First-principles data

Crystal	Space group	Theory	Remark	Calculated band gap with spin-orbit coupling [eV]
InNi2U2	P4/mbm, tetragonal	r2SCAN meta-GGA	-	0.00
Remeika phase Sn13Co4Nd3	Pm-3n, cubic	r2SCAN meta-GGA	4f levels left out	0.00
ZnPtMgSc	F-43m, cubic	r2SCAN meta-GGA	-	0.00
Al5Mn2Ta	I4/mmm, tetragonal	r2SCAN meta-GGA	-	0.00